First-principles data

r2SCAN meta-GGA predicts that GeTiO$_4$ [No. 26] has an avg. NN distance r$_{NN}$ of 1.809 angstrom, an a of 3.656 angstrom, a lattice parameter b of 8.520 angstrom and an average of the 5 shortest interatomic distances from the Ge site of 1.842 angstrom.